First-principles data

r²SCAN run on MgHg₁₂Cd₁₁O₂₄ (magnesium mercury cadmium oxide) (C2/m, #12), (332̄) face finished: E_vac − E_VBM = 5.32 eV
r²SCAN run on HgAg₂SiS₄(001) slab (I4̄2m, #121) finished: E_vac − E_VBM = 5.20 eV
r2SCAN+rVV10 run on ZrOTe(001) slab (P4/nmm, #129) finished: E_vac − E_VBM = 5.48 eV
r²SCAN run on Mg₂CdTe₃ (magnesium cadmium telluride) (Cmc2₁, #36), (110) face finished: E_vac − E_VBM = 6.03 eV